First-principles data

compound; symmetry; case; functional; remark; result
hexagonal BN; -; Al-for-B substitution complexed with antisite B on the N sublattice (Al_B–B_N); r2SCAN; Al_B–B_N(+3) may not be converged; ε(2+/3+) − E_v 0.21 eV
(0001) Ga1 N5 Sr6 surface; #193; terminated by half a layer of Sr, with GaN3 beneath; r2SCAN; The ionisation energy lies outside the usual range, so it may be wrong; WF 1.4 eV